Simulation summary

| Crystal | Space group | Functional | ⟨d_NN⟩ (Cr site, 3-fold coordination) [Å] |
|---|---|---|---|
| Ca2CrN2 | No. 12 | r²SCAN | 1.828 |